compound	space group	system	theory	remark	result
H3O⁺-assisted cleavage of the Si–N bond of Si(NHSiH3)(NH2)2-NH2 (a Si3N4 model cluster) by HF in water	-	reactants plus 3 explicit H2O, preformed etchant complex conc. 1 M, associative mechanism	LC-ωPBE-D3(BJ)/SMD//B3LYP-D4	this method missed its lab check; the change with temperature is unreliable; ωB97M-V's Si-N barriers are far below those from measured etch rates	log10 of the pseudo-first-order Eyring rate constant per bond in s⁻¹ at 80 °C and 1 mol/L preassociated etchant 7.4
amorphous multicomponent oxide with In, Ga and Zn cations in a mole ratio of 4:2:3	-	Zn atom (bonded to 4 O; 3.12 Å from the defect) at an O vacancy (charge 0; the missing O was bonded to 1 In, 1 Ga and 1 Zn; nearest metals Ga at 1.6 Å, Zn at 1.7 Å, In at 2.3 Å, In at 3.0 Å and Zn at 3.1 Å)	r2SCAN meta-GGA	not checked against measurements; a learned potential made the glass; with the core hole its sign may differ	Zn 1s binding energy shift without final-state effects, relative to the Zn average in the defect-free film 0.06 eV; initial-state Zn 1s core-level binding energy shift relative to the same atom in the defect-free structure 0.02 eV
NiAl	No. 221	shear plane (112), shear direction [-1-11], remaining stresses zero	r2SCAN meta-GGA	-	relative volume change at 42% shear strain 1.8 %; relative volume change at 45.5% shear strain 2.0 %; relative volume change at 49% shear strain 2.2 %; relative volume change at 52.5% shear strain 2.4 %
gaseous ZrCl3(OtBu)	-	name: (tert-butoxo)trichlorozirconium	ωB97X-D3(BJ)	-	centre-to-ligand Zr–Cl distance 2.343 Å; Zr–O distance 1.858 Å; Cl–Zr–Cl angle 111 °; Cl–Zr–O angle 108 °
one Pb atom on free-standing monolayer 1H-MoS2 with a vacancy of one Mo and all its six S neighbours	-	-	RPBE on r2SCAN+rVV10 geometries	the same calculation in r2SCAN+rVV10 missed its lab check; the empty opening is metastable	maximum binding energy over all sites, relative to the free atom (positive = bound) 5.91 eV; energy of the lowest-energy site referenced to the adatom on the pristine sheet -5.31 eV
amorphous In-Zn oxide (In:Zn = 1:3)	-	Zn atom (neighbours O at 1.93, 2.00, 2.03 and 2.08 Å; nearest metal Zn at 2.78 Å; 2.78 Å from the defect) at interstitial H (charge +1; as a hydroxyl; nearest metals Zn at 2.3 Å, In at 2.5 Å, Zn at 2.7 Å, Zn at 2.7 Å and Zn at 2.8 Å)	r2SCAN meta-GGA	such values missed their lab check; a learned potential made the glass; includes a lasting rearrangement of the glass	electric quadrupole interaction constant C_Q(⁶⁷Zn) -22.4 MHz; η (EFG) 0.32
clean Ge(100)-p(2×2) surface with asymmetric dimers	-	C atom (in C5MoO5; bonded to O and Mo; one of 5 alike) of reacted Mo(CO)6 (split into C5MoO5 (on Ge) and CO (on Ge)), adsorption density 0.78 nm⁻²	PBEsol ΔSCF on r2SCAN+rVV10 geometries	not checked against measurements; other products may be lower; less sure, as electrons probably drifted into a level that the hole pulls down	core-level C 1s binding-energy shift (relative to C bonded to O and Mo in gaseous hexacarbonylmolybdenum) -2.10 eV
amorphous-phase Ga2O3	-	O atom (neighbours Ga at 1.82 Å (which has 4 O), Ga at 1.84 Å (5 O), Ga at 1.85 Å (4 O)), pristine, quenched model 1, 1 eV broadening, energies calibrated against the measured ZnO peak	LAK with a full core hole on r2SCAN geometries	such values missed their lab check; a learned potential made the glass	O K-edge XANES onset energy at σ = 0.25 Mb 533.58 eV; O K-edge XAS intensity-weighted average energy (IWAE, 528–548 eV) 539.24 eV; location of the 1st of 2 maxima in the O K-edge absorption cross-section 537.5 eV; energy position of oxygen K-edge XANES peak 2 of 2 545.1 eV
Al2O3/Ge(001) interface with a nearby oxygen vacancy	-	0.4 Å into the amorphous Al2O3 from interface 1, the upper (001) face of Ge against Al2O3, total charge 0, reaction: among the atoms of the O vacancy + H2, a step that breaks Ge-H, Ge-H and Al-O and forms Ge-H, Ge-H, Ge-O, O-Al, Al-O and Al-H	r2SCAN meta-GGA	one path at one site in one model; a more direct path may be much lower; only H's modes are counted, with one too many at the saddle; not checked against measurements	zero-point energy of the transition state minus that of the reactant state, with hydrogen -0.073 eV; ZPE correction to Ea,fwd with D in place of H -0.052 eV; ZPVE correction to the reverse reaction barrier with H -0.063 eV; ZPE correction to the reverse activation energy (D) -0.045 eV; ZPE correction to the reaction energy (H) -0.010 eV; zero-point vibrational energy (ZPVE) correction to the energy of reaction, deuterium case -0.007 eV
aqueous conversion of [In(C3H6NO2)(H2O)4]²⁺ (octahedral, singlet, ligand bound by 1 amine N and 1 carboxyl O) to [In(C3H7NO2)(OH)(H2O)5]²⁺ (pentagonal bipyramidal, singlet, ligand bound by 1 carboxyl O, protonated at amine N)	-	balanced by liquid water; ligand, in any protonation state: L-alaninate	ωB97M-V/SMD//B3LYP-D4 with 12 explicit outer waters and a learned potential's vibrations	not checked against measurements; unsure by about 10 kJ/mol	ΔG°(25 °C) 35.0 kJ/mol
alpha-Al2O3	-	point defect Fe_{Al}, charge 0, spin 5/2, about C3 symmetry, nucleus: Fe with 6 O at 1.92 to 2.07 Å, part of the defect and with the most spin	DD-PBE0 on HSE06 geometries	-	∫(ρ↑ − ρ↓) dV over the atom's Voronoi cell 4.329 electrons
amorphous multicomponent oxide with In, Ga and Zn cations in a mole ratio of 5:1:3	-	O atom (bonded to 3 In and 1 Ga; to 2 In and 1 Ga without the defect; 2.98 Å from the defect) at an O vacancy (charge 0; the missing O was bonded to 3 In and 1 Ga; nearest metals In at 2.0 Å, In at 2.1 Å, In at 2.3 Å, Ga at 2.6 Å and In at 3.5 Å)	HSE06 on r2SCAN geometries	such values missed their lab check; a learned potential made the glass; it may ionize in a larger cell	nuclear quadrupole coupling constant C_Q of ¹⁷O -3.15 MHz